Ni<sub>2</sub>AgZnF<sub>8</sub> [Cmmm] by TM (remark: not the ground state; doubtful: the average over energy may be far from the value at the Fermi level itself, and can even change the other way) -> density of states N(E) averaged over approximately E<sub>F</sub> ± 0.4 eV 0.436 states/eV per atom, spin polarization around the Fermi energy -12.78 %